an antiparallel bilayer of PtSe2 on GaSe in AbbA BaC stacking, sites lettered from the bottom, anions in capitals, strained to a common lattice; optB86b-vdW (remark: not checked against measurements; sensitive to the choice of valence shells); interlayer gap Δz between the interfacial atomic planes 3.138 Å
CaF2 (111) surface, reaction Ca* + F* + Hhfac(g) → Ca(hfac)* + HF(g) at a top Ca atom (originally bonded to 7 F), 1.52 nm² slab cell; rev-vdW-DF2//r2SCAN+rVV10 (remark: not checked against measurements); ΔE_uptake of the ligand 0.29 eV
amorphous Ta2O5 with 4.7 OH per nm², inhibitor layer of ethanol (bound by EtOH + OH* → C2H5O* + H2O), 1.27 nm² cell; HSE06-D3(BJ)//r2SCAN+rVV10 (remark: r2SCAN+rVV10 missed its lab check on layers' densities and losses; one patch of a glass that a learned potential made; the slab has a lower form); ΔE per molecule added, θ = 0 → 0.8 nm⁻² -0.35 eV; ΔE per molecule added, θ = 0.8 → 1.6 nm⁻² -0.39 eV; ΔE per molecule added, θ = 1.6 → 2.4 nm⁻² -0.38 eV; ΔE per molecule added, θ = 2.4 → 3.1 nm⁻² -0.32 eV; ΔE per molecule added, θ = 3.1 → 3.9 nm⁻² -0.34 eV; ΔE per molecule added, θ = 3.9 → 4.7 nm⁻² 0.19 eV
AlAs [F-43m, #216], substitutional Se on the As sublattice at an anti-phase boundary on (110), translated along the interface relative to the ideal geometry, total charge +1; r²SCAN; dNN(Se), site closest to fault plane 2.517 Å; Se nearest-neighbour distance far from the fault plane 2.555 Å
HfO2 (Pca2₁) doped with Si at 6.25% of the cation sublattice, 0% biaxial strain relative to the polar phase's (001) plane, lowest-energy orientation for this phase, one Hf30Si2O64 SQS cell; r2SCAN+rVV10; Q_Bader(Si), mean 3.30 e; Q_Bader(Hf), mean 2.73 e; Q_Bader(O), mean -1.38 e
gas-phase dissociative ionization e⁻ + GaEt2Cl → GaEtCl⁺ + C2H5 + 2 e⁻; CCSD(T)//ωB97X-D3(BJ) (remark: not checked against measurements); thermochemical onset at 0 K 9.90 eV
conversion of aqueous [Mn(HO2)(H2O)5]²⁺ to [Mn(HO2)2(H2O)4]⁺ by uptake of HO2⁻ and loss of H2O, ligand, in any protonation state: peroxide; r2SCAN-D4/SMD//B3LYP-D4 with 12 explicit outer waters (remark: the same calculation in ωB97M-V/SMD missed its lab check; the method's mean absolute error on like measurements is 1.9 log units; spin-contaminated); log K for binding at 25 °C 7.9
WC [P-6m2, #187], randomly distributed H_C substitutional defects, 24% of C sites, equivalent to 11.8 per 100 total lattice sites; GGA-PBEsol (remark: not fully relaxed); root-mean-square displacement of atoms from their ideal lattice positions 0.27 Å; largest principal strain against the perfect crystal at equal volume (in any cell, uncertain by up to 2 points) 2.1 %
the gas-phase reaction RhCl(CO)2 → Rh(CO)2 + Cl; a collision-limit estimate on PBE0-D3(BJ) with Lindemann falloff (remark: not checked against measurements); log10 of the upper limit to the rate constant in s⁻¹ at 300 °C in 100 Pa of N2 -15.9
AlN(0001) with three F for every four top Al atoms and adsorbed HCl, associative (non-dissociative) adsorption at 1.00 nm⁻²; r2SCAN+rVV10 (remark: the slab has an unscreened polarization field; at best metastable, as a reacted form is lower in r2SCAN+rVV10; a bond of the surface opens); Bader net charge on the adsorbed molecule or its fragments -0.02 e; vacuum level shift ΔE_vac due to adsorption 0.10 eV
amorphous multicomponent oxide with In, Ga and Zn cations in a mole ratio of 1:1:4, Zn atom (bonded to 4 O; 3.05 Å from the defect) at an O vacancy holding two H (charge 0; as two H on metals; the missing O was bonded to 4 Zn; nearest metals Zn at 1.9 Å, Zn at 2.0 Å, Zn at 2.1 Å, Zn at 2.1 Å and Zn at 3.7 Å); r²SCAN (remark: such values missed their lab check; a learned potential made the glass; includes a lasting rearrangement of the glass); C_Q(⁶⁷Zn) 16.6 MHz; electric-field-gradient (EFG) asymmetry η 0.74
bare Ru(0001), reaction triazole → C2H3N3* (with its ring open; triazole = 1,2,4-triazole), 1.01 nm² cell; RPBE//r2SCAN+rVV10 (remark: r2SCAN+rVV10 missed its lab check on barriers); ΔE‡ (from the adsorbed state) 0.48 eV; ΔE‡ relative to the separated reactants 0.66 eV